Computed values

Crystal  System  Functional  Remark  Electric quadrupole interaction constant C_Q(⁶⁷Zn) [MHz]  Quadrupole asymmetry parameter η
amorphous In-Ga-Zn oxide (In:Ga:Zn = 2:1:2)  Zn atom (bonded to 4 O; 2.62 Å from the defect) at an O vacancy with one H 2.3 Å away (charge -1; as H on metal; the missing O was bonded to 2 In and 1 Zn; the metals nearest to the vacant site are In at 1.6 Å, In at 1.8 Å, Zn at 2.3 Å, Zn at 2.8 Å and Zn at 3.3 Å)  r2SCAN  such values missed their lab check; a learned potential made the glass; metals trap two of the electrons, and in HSE06 such forms are almost never as stable as charge +1  -14.0  0.58